Computed values

r2SCAN with semicore states gives an O atom (bonded to 3 Ga at 1.83 to 2.09 Å) in amorphous indium gallium oxide with an atomic In:Ga ratio of 1:5 (defect-free quenched configuration #4) (remark: such values missed their lab check; a learned potential made the glass; the sign means little, as η is near 1) a ¹⁷O quadrupole coupling C_Q (eQV_zz/h) of 5.52 MHz.

DFT (r2SCAN) gives Fe on In's site with added H near the interface of amorphous HfO2 on amorphous In2O3 (3.0 Å into the amorphous In2O3 from interface 1) (remark: one site in one model; a metastable level in HSE06; the glass itself may hold the carrier; includes a wider rearrangement of the stack; involves a charge at which the stack's own anions bond to each other; not checked against measurements) an Et − Ev (+3/+2), a-In2O3 of 0.11 eV.

hybrid DFT (HSE06) predicts that O_i point defect near the interface of a-Al2O3 on a-In3GaZn2O8 (3.6 Å into the amorphous Al2O3 from interface 1, bonded to 1 Al + 1 In + 1 O at charge +1, bonded to 3 Al at charge -2) (remark: one site in one model) has a total spin magnetization in charge state -2 of 0.00 Bohr magnetons, a nearest-neighbour distance of the O atom (O–Al), q = -2 of 1.762 angstrom and an IAO-based partial atomic charge on O at total charge -2 of -0.88 e.

r2SCAN+rVV10 on rev-vdW-DF2 geometries predicts that an ordered monolayer of the carboxylic acid C7H6O2 (R-COOH → RCOO* + ½ H2, R = phenyl) on pristine Rh(111) (remark: this kind of calculation missed its lab check) has an energetically most favorable coverage on a per-molecule basis (out of 3.22, 4.02 and 4.6) of 4.02 molecules/nm².

DFT (r2SCAN) predicts that amorphous Y2O3 with one added Ru atom (charge state +2, averaged over the lowest-energy site in each cell) (remark: a learned potential made the glass) has a QB(Ru) of 0.95 e and a M_tot of 2 Bohr magnetons.

DFT (r2SCAN) gives a Ga atom (bonded to 4 O; 3.98 Å from the defect) at an O vacancy (charge +2; the missing O was bonded to 4 In; nearest metals In at 2.3 Å, In at 2.3 Å, In at 2.5 Å, In at 2.7 Å and Ga at 3.8 Å) in amorphous indium gallium oxide with an atomic In:Ga ratio of 2:1 (remark: not checked against measurements; a learned potential made the glass; without the cell's charged background, about 0.2 eV higher per unit of positive charge; with the core hole its sign may differ) an initial-state gallium 1s core-electron binding energy minus its mean value in the film without defects of 0.29 eV and an initial-state ΔBE(Ga 1s) vs. the same atom without the defect of -0.09 eV.

DFT (r2SCAN) gives the Sb recoil in Al1 Sb1 in F-43m (E_recoil = 24.8 eV, single run, T = 0 K, N = 144 atoms, CN = 4 (Al), PKA direction [-0.08 -1 -0.75], 33° off the PKA→Al bond vector, impact parameter b = 0.7 Å to Sb 4.3 Å ahead) (remark: not checked against measurements) an excess energy of the relaxed damaged cell over the undamaged cell of 3.84 eV.

r2SCAN with HSE06 band edges predicts that Ta on In's site in InAlP2 in P-4m2 has a max. stable charge state q of 2 e and a minimum stable charge state of 0.00 e.

DFT (r2SCAN) predicts that an O atom (bonded to 2 Ga and 1 Zn; 2.93 Å from the defect) at an O vacancy holding one H (charge +1; as H on metal; the missing O was bonded to 1 Ga and 3 Zn; nearest metals Zn at 1.7 Å, Zn at 2.0 Å, Ga at 2.1 Å, Zn at 2.9 Å and Ga at 3.4 Å) in amorphous gallium zinc oxide with an atomic Ga:Zn ratio of 1:1 (remark: not checked against measurements; a learned potential made the glass; without the cell's charged background, about 0.2 eV higher per unit of positive charge; with the core hole its sign may differ) has an initial-state oxygen 1s core-electron binding energy minus its mean value in the film without defects of -0.19 eV and an initial-state ΔBE(O 1s) vs. the same atom without the defect of -0.06 eV.

r2SCAN+rVV10//rev-vdW-DF2 gives Al(CH3)2Cl adsorbed on Al-terminated RuAl(100) precovered with 2.5 acac per nm² (1.61 nm² cell, acac: acetylacetonate) (remark: the same calculation in rev-vdW-DF2 missed its lab check on clean surfaces) a chemisorption or physisorption energy (negative if bound) of -2.10 eV.

PBEsol ΔSCF on HSE06 geometries predicts that a Si atom (bonded to 3 O at 1.58 to 1.60 Å and 1 F at 1.68 Å; bonded to the added F; 2.0 Å into the amorphous SiO2 from the interface at the Ga face (0001) of GaN) at an O vacancy with added F (charge +1; 1.0 Å into the amorphous SiO2 from the interface at the Ga face (0001) of GaN) in a stack of SiO2 on the polar faces of GaN (remark: atoms' shifts narrowly missed their lab check; one small model of the interface; the frozen core made Si's shifts 12% too large in test molecules) has a Si 2p CLS vs. mean BE inside defect-free a-SiO2 of 0.57 eV, an initial-state term of the Si 2p XPS chemical shift, measured from the mean peak position within the amorphous SiO2 layer of the model without the defect of 0.81 eV and a final-state shift ΔEFS(Si 2p) vs. the mean line inside a-SiO2 without the defect of -0.24 eV.

DFT (r2SCAN) predicts that an O atom (bonded to 2 In and 2 Zn; 2.68 Å from the defect) at an O vacancy with one H 3.3 Å away (charge -1; as H on metal; the missing O was bonded to 3 In and 1 Zn; the metals nearest to the vacant site are In at 1.7 Å, In at 2.1 Å, In at 2.5 Å, In at 2.7 Å and Zn at 3.7 Å) in amorphous In-Ga-Zn-O (In:Ga:Zn = 3:1:2) (remark: not checked against measurements; a learned potential made the glass; it may ionize in a larger cell; metals trap two of the electrons, and in HSE06 such forms are almost never as stable as charge +1; without the cell's charged background, about 0.2 eV higher per unit of positive charge; with the core hole its sign may differ) has an initial-state oxygen 1s core-electron binding energy minus its mean value in the film without defects of 0.26 eV and an initial-state ΔBE(O 1s) vs. the same atom without the defect of 0.20 eV.

LAK on r2SCAN geometries gives a Zn atom (bonded to 5 O; 3.93 Å from the defect) at interstitial H (charge -1; as H on metal; nearest metals In at 1.9 Å, In at 2.1 Å, Ga at 2.8 Å, In at 3.0 Å and Ga at 3.0 Å) in amorphous In-Ga-Zn oxide (In:Ga:Zn = 1:4:1) (remark: such values missed their lab check; a learned potential made the glass; usually not the lowest form at this charge) a zinc-67 quadrupolar coupling C_Q of -16.4 MHz.

DFT (PBEsol) predicts that the band of the free N-H stretch of hydrogen-bonded NH2 bonded to Hf and Si (one mode per cell) at the reacting site after the step N-H* + Hf(NMe2)4 → N-Hf(NMe2)3* + HNMe2 on β-Si3N4(10-10) with 4.5 NH2 and 4.5 NH per nm² (1.3 nm² cell) (remark: such values missed their lab check in r2SCAN+rVV10; the product may have lower forms) has a band position (harmonic approximation) of 3370 cm^-1.

RPBE//rev-vdW-DF2 gives the reaction Hf(N(CH3)2)2* + H* → Hf(N(CH3)2)* + HN(CH3)2* on Hf/N-terminated HfN(100) (remark: the saddle is only one stage's, and another may be higher; a much lower path may exist; DFT didn't follow the whole path) an activation energy relative to the separately adsorbed reactants of 2.49 eV.

DD-PBE0 on HSE06 geometries gives In on Hf's site next to Ta on Hf's site in monoclinic HfO2 in P21/c (charge -1, spin 1/2, about C1 symmetry, nucleus: O with 3 Hf at 2.12 to 2.27 Å and 1 Ta at 2.18 Å, 2.18 Å from the atom with the most spin) a ¹⁷O isotropic hyperfine coupling constant of 0.86 MHz, a uniaxial hyperfine constant b of the oxygen-17 nucleus (A∥ = a + 2b) of -3.31 MHz, a ¹⁷O nuclear quadrupole coupling e²Qq/h of 1.16 MHz and a ∫(ρ↑ − ρ↓) dV over the atom's Voronoi cell of 0.035 electrons.

r2SCAN on HSE06 geometries predicts that Nb on Zr's site next to Y on Zr's site in monoclinic ZrO2 in P21/c (charge -1, spin 1/2, about C1 symmetry, nucleus: O with 3 Zr at 2.16 to 2.27 Å and 1 Nb at 2.17 Å, 2.17 Å from the atom with the most spin) (remark: in a test radical the isotropic part was over 25% off the all-electron value) has a ¹⁷O isotropic hyperfine coupling constant of -1.16 MHz and a uniaxial hyperfine constant b of the oxygen-17 nucleus (A∥ = a + 2b) of -2.91 MHz.

r2SCAN ΔSCF gives an O atom (bonded to 2 Zr at 1.96 to 2.11 Å with an angle of 120°; 1.4 Å from the defect's centre; 4.3 Å into the amorphous ZrO2 from the electrode's outer plane) at an O vacancy (4.1 Å into the amorphous ZrO2 from the electrode's outer plane) in a stack of amorphous ZrO2 layer between (001)-oriented TiN electrodes with an additional 5.2 oxygen atoms per square nanometre (remark: atoms' shifts narrowly missed their lab check; one small model of the interface; includes a wider rearrangement of the stack; atoms move off their sites; a lower structure may be missing; the oxide's binding energies are probably too high) an O 1s XPS peak position in binding energy (EF = 0, calibrated to one measured peak) of 530.22 eV.

optB88-vdW//rev-vdW-DF2 predicts that the reaction HI* → H* + I* on Mo(110) precovered with 6.2 Br per nm² (1.12 nm² cell) (remark: the same calculation in rev-vdW-DF2 missed its lab check on clean surfaces' barriers; the saddle is mainly another motion than the bond's breaking) has a transition-state energy relative to the adsorbed reactant of 0.10 eV and a reverse reaction barrier with respect to separately adsorbed products of 2.28 eV.

r2SCAN ΔSCF predicts that Be at the Si position next to Sc at the Si position (BeSi–ScSi) in 4H-SiC in P6_3mc (4H polytype, charge -1, on the Si site with 4 C at 1.88 to 1.89 Å, atom: Sc with 5 C at 2.10 to 2.91 Å, part of the defect) (remark: such values missed their lab check, which had only other elements; HSE06 may give another structure) has a Sc 2p core-level binding energy shift relative to substitutional Sc on the Si site in charge state -1 of 0.76 eV, a Sc 2p BE shift due to initial-state effects, relative to the Sc-on-Si defect at q = -1 of 0.94 eV and a final-state contribution to the Sc 2p core-level shift relative to Sc on the Si site in charge state -1 of -0.18 eV.

r2SCAN ΔSCF gives an O atom (of a hydroxyl; neighbours In at 2.19 Å (which has 6 O), In at 2.24 Å (6 O), In at 2.48 Å (6 O); H at 0.979 Å; 0.98 Å from the defect) at interstitial H (charge +1; as a hydroxyl; nearest metals In at 2.5 Å, In at 2.7 Å, In at 2.9 Å, In at 3.0 Å and In at 3.1 Å) in amorphous indium gallium oxide with an atomic In:Ga ratio of 3:1 (remark: a learned potential made the glass; without the cell's charged background, about 0.2 eV higher per unit of positive charge) an O 1s core-level binding energy shift relative to the O average in the defect-free film of 1.74 eV.

PBE0-D3(BJ)/SMD//B3LYP-D4 gives the aqueous cleavage of the Si-O bond of Si(OH)3-OB(OH)3⁻ (a cluster model of borosilicate glass) by OH⁻ with N(CH3)4⁺ (3 extra explicit H2O, [preassociated etchant] = 1 M, associative mechanism) (remark: this method missed its lab check) a ΔG of the reactant complex vs. separated reactants (25 °C) of -14.5 kJ/mol, a Gibbs energy of activation for TS1 measured from the separated reactants (Si-O formation and H transfer, 25 °C) of 59.2 kJ/mol, a Gibbs free energy change for forming the intermediate adduct from the separated reactants at 25 °C of 39.6 kJ/mol, a ΔG(separated reactants → TS2) for Si–O bond cleavage with transfer of hydrogen at 25 °C of 46.6 kJ/mol and a free energy of the product complex with respect to the isolated reactants at 25 °C of -6.7 kJ/mol.

r2SCAN+rVV10 gives a 6-layer stack of BN in Ab Bc Ca Ab Ca Ab stacking (sites lettered from the bottom, anions in capitals) (remark: not checked against measurements) a projected weight of the lowest-energy conduction band state on layer 5 from the bottom of 12 % and a projected weight of the lowest-energy conduction band state on layer 6 from the bottom of 3 %.

LAK on r2SCAN geometries gives a Zn atom (bonded to 4 O; 3.95 Å from the defect) at interstitial H (charge +1; as a hydroxyl; nearest metals Zn at 2.5 Å, Zn at 2.6 Å, Ga at 3.3 Å, Zn at 3.4 Å and In at 3.4 Å) in low-density amorphous InGaZnO4 (5.24 g/cm³) (remark: such values missed their lab check; a learned potential made the glass; includes a lasting rearrangement of the glass) a zinc-67 quadrupolar coupling C_Q of -22.4 MHz.

RPBE on r2SCAN+rVV10 geometries predicts that single Nb atom on S-deficient freestanding monolayer 1T-TiS2, one S atom removed from the top surface (remark: not checked against measurements; assumes that the spin changes freely; a lower state that displaces an atom of the sheet isn't counted; a site away from the opening is lower) has a through-plane migration barrier across the sheet from the deepest site of 1.53 eV.

PBEsol ΔSCF on r2SCAN+rVV10 geometries predicts that a C atom (in C10H24N3W; bonded to 3 H and N; one of 2 alike) of the adsorbed product of the step O-H* + W(NtBu)2(NMe2)2 → O-W(NtBu)2(NMe2)* + HNMe2 on hydroxylated α-Al2O3(0001) surface with 15.3 bridging OH groups per nm² (coverage = 0.73/nm2) (remark: not checked against measurements; the product may have lower forms) has a ΔBE C 1s (ref. C bonded to 3 H and N in gaseous W(NtBu)2(NMe2)2) of -1.40 eV.

LC-ωPBE-D3(BJ)/SMD//B3LYP-D4 gives the aqueous reaction HF + H7FO12Si8 (SMILES F[Si]12O[SiH]3O[SiH]4O[SiH]5O[SiH](O3)O[SiH](O[SiH](O5)O[SiH](O4)O1)O2) → H8F2O12Si8 (SMILES O[SiH]1O[SiH]2O[SiH]3O[SiH](O1)O[SiH]1O[SiH](O3)O[SiH](O2)O[Si](F)(F)O1) (1 mol dm⁻³ in pure water, undissociated forms, no explicit solvent) (remark: checked against only a few measurements; the continuum hydrates HF too weakly) a change in Gibbs energy on reaction at 25 °C of 4.7 kJ/mol.

RPBE//rev-vdW-DF2 predicts that the reaction Si2H6* → SiH3SiH2* + H* on Si-terminated CoSi2(111) precovered with 0.7 iPr-dad per nm² (1.49 nm² cell, iPr-dad: 1,4-diisopropyl-1,4-diazabutadiene) (remark: the reactant is unbound in this method, so this means little) has a transition-state energy relative to the adsorbed reactant of 0.61 eV.

rev-vdW-DF2 predicts that SiH2I adsorbed on Si-terminated C54-TiSi2(111) precovered with 4.4 CH3CH(CH3)O per nm² (1.36 nm² cell) (remark: the surface itself rearranges; the layer rearranges into a higher form than its reference, and a lower one may exist; the layer has a lower arrangement that the search missed; the search may have missed a lower arrangement of the layer) has a total net Bader charge summed over the adsorbate atoms of -0.37 e, an adsorption-induced work function shift Δφ of 0.54 eV and a maximum harmonic vibrational wavenumber of the adsorbate of 2174 cm^-1.

a mean-field microkinetic model on rev-vdW-DF2 (worse than guessing on published processes) gives thermal ALD of NiSi on Ni/Si-terminated NiSi(010) (axes b < a < c) from Ni(PF3)4, then SiH3N(CH3)2 (doses: 10 Pa for 2 s then 100 Pa for 10 s, with 5 s purges) (remark: this model missed its lab check; no growth of NiSi, with solid SiC favoured; that may be false, as this functional puts deposition too far uphill) a net Ni growth per cycle at 100 °C of 0.00 atoms/nm² and a net Si growth per cycle at 100 °C of 0.00 atoms/nm².

r2SCAN+rVV10 on r2SCAN geometries gives an extra Sn atom in amorphous LaAlO3 (charge +3, Fermi level at mid-gap, mean over cells' lowest sites) (remark: not checked against measurements; a learned potential made the glass) a solution energy with bulk tin as the reference state of 1.50 eV and an E_sol (ref. free Sn atom) of -1.89 eV.

optB86b-vdW on r2SCAN geometries predicts that K diffusion by exchange with a vacancy in C1 Ta1 in Fm-3m (Ta-site substitutional–vacancy pair, vacancy also on the Ta site) (remark: the same calculation in r2SCAN missed its lab check) has a Q at fixed vacancy concentration of 5.48 eV.